Computed values

According to PET-OMAD-S (machine-learned potential), Ga<sub>2</sub>Al<sub>3</sub>N<sub>3</sub>P<sub>2</sub> (R3m) has an enthalpy of formation of -0.62 eV atom⁻¹.

At the r2SCAN level, Ti<sub>2</sub>CO (R3m) shows an enthalpy of formation of -1.94 eV atom⁻¹.

At the r2SCAN level, Ba3Mg3Sb2AsH3 (R3) shows an enthalpy of formation of -0.94 eV atom⁻¹.

According to r2SCAN, CdZn<sub>5</sub>Se<sub>3</sub>Te<sub>3</sub> (P3m1) has an enthalpy of formation of -0.65 eV atom⁻¹.